Simulation summary

α-cristobalite SiO2(101) with 4.9 single silanols per nm², Zr atom (in C9H24N3Zr; bonded to 3 N, and to 2 O of the surface) of the adsorbed product of the step O-H* + Zr(NEtMe)4 → O-Zr(NEtMe)3* + HNEtMe, coverage 0.61 per nm² by r²SCAN+rVV10 (remark: the product may have lower forms) -> minimum Zr–N bond length 2.05 Å, max. Zr-N bond distance 2.14 Å, shortest Zr–O bond length to the surface 2.01 Å, maximum Zr–O bond distance to the substrate 2.55 Å, vertical distance above the highest heavy atom of the adsorbate-free surface 1.4 Å
hydroxylated α-Al2O3(0001), with 15.3 bridging OH per nm², Zr atom (bonded to 4 N, and to O of the surface) of intact adsorbed Zr(NEtMe)4, coverage 0.73 per nm² by r²SCAN+rVV10 -> minimum Zr–N bond length 2.08 Å, max. Zr-N bond distance 2.13 Å, length of the Zr-O bond to the substrate 2.70 Å, vertical distance above the highest heavy atom of the adsorbate-free surface 2.8 Å